Simulation summary

compound; case; method; remark; min. d(Re–Re), intracluster [Å]; minimum distance to surface S atoms [Å]; net atomic charge summed over the cluster, Bader method [e]; net spin magnetisation of the cluster by Hirshfeld partitioning [μ_B]; E_adh (vs. isolated cluster at its as-adsorbed geometry, positive if bound) [eV]
Re2 cluster on freestanding monolayer MoS2 with one in 16 top S atoms missing; energetically best arrangement flat on the substrate; r2SCAN+rVV10; the flat form isn't level; 2.26; 2.33; 0.48; 1.3; 6.46